Calculated properties

cubic B1 N3 Ti4 [No. 221] | PBEsol+DMFT | largest long-lived d-shell local moment in the paramagnetic state 0.110 μ_B | largest instantaneous d-shell moment m_inst 1.443 μ_B | mass enhancement factor 1.155
tetragonal Ru1 W4 [No. 87] | PBEsol+DMFT | largest long-lived d-shell local moment in the paramagnetic state 0.140 μ_B | largest instantaneous d-shell moment m_inst 1.549 μ_B | mass enhancement factor 1.055